## AlGa2Li3S3Se3 (#8), neutral V(Li) defect (site 2 of 2), 36-atom cell, from the pure elements
PET-OMat-S+D3(BJ) (machine-learned potential) results
defect formation enthalpy ΔHf: 2.50 eV

## ordered GaSe0.5S0.5 (#187), neutral S(Se) defect, 72-atom cell, from the pure elements
LDA results
remark: doubtful: it includes the strain energy of another functional's geometry
defect formation enthalpy ΔHf: -0.35 eV

## tantalum monocarbide (#186), neutral V(Ta) defect (site 1 of 3), 36-atom cell, Ta-rich
GGA-PBEsol results
defect formation enthalpy ΔHf: 4.48 eV

## MoNbTe4 (#187), neutral V(Te) defect (next to 3 Nb), 24-atom cell, from the pure elements
PET-OMAD-S (machine-learned potential) results
remark: doubtful: it includes the strain energy of another functional's geometry
defect formation enthalpy ΔHf: 2.51 eV

## silicon diselenide (#72), neutral V(Si) defect, 36-atom cell, Se-rich
PBE+D3(BJ) results
defect formation enthalpy ΔHf: 2.39 eV

## AlAsCo2La2 (#99), neutral V(As) defect, 24-atom cell, from the pure elements
MACE-MPA-0 (machine-learned potential) results
defect formation enthalpy ΔHf: 3.52 eV

## AlB2-type zirconium diboride, neutral V(Zr) defect, 24-atom cell, B-rich
LDA results
remark: doubtful: it includes the strain energy of another functional's geometry
defect formation enthalpy ΔHf: 3.34 eV

## rocksalt lead(II) sulfide, neutral V(Pb) defect, 32-atom cell, S-rich
rSCAN results
remark: doubtful: it includes the strain energy of another functional's geometry
defect formation enthalpy ΔHf: 1.38 eV

## ordered Al1.5Ga0.5O3 (#8), neutral V(O) defect (site 2 of 6), 30-atom cell, from the pure elements
MACE-MPA-0 (machine-learned potential) results
defect formation enthalpy ΔHf: 6.55 eV

## Cd3HgSe6Zn2 (#156), neutral V(Cd) defect (site 3 of 3), 36-atom cell, from the pure elements
PET-OMat-S (machine-learned potential) results
defect formation enthalpy ΔHf: 2.89 eV

## Mo3S3Se7W2 (#8), neutral V(W) defect (next to 2 S and 4 Se), 30-atom cell, from the pure elements
optB88-vdW results
remark: doubtful: it includes the strain energy of another functional's geometry
defect formation enthalpy ΔHf: 4.93 eV

## MoReS2Te2 (#44), neutral V(Te) defect (next to 1 Mo and 2 Re), 24-atom cell, from the pure elements
GGA-PBE results
remark: doubtful: it includes the strain energy of another functional's geometry
defect formation enthalpy ΔHf: 2.00 eV

## GeSi2Sn3 (#156), neutral Ge(Si) defect (next to 4 Sn), 24-atom cell, from the pure elements
GGA-PBE results
remark: doubtful
defect formation enthalpy ΔHf: -0.24 eV

## R8 Si (R-3), neutral C interstitial, 32-atom cell, from the pure elements
GGA-PBE results
defect formation enthalpy ΔHf: 2.32 eV

## Sc2AlN3 (I4/mmm), neutral N vacancy (next to 4 Al and 2 Sc), 30-atom cell, from the pure elements
LDA results
remark: doubtful: it includes the strain energy of another functional's geometry
defect formation enthalpy ΔHf: 3.20 eV

## Ta4NbC5 (R-3m), neutral C vacancy (site 3 of 3), 40-atom cell, from the pure elements
GGA-PBEsol results
defect formation enthalpy ΔHf: 0.62 eV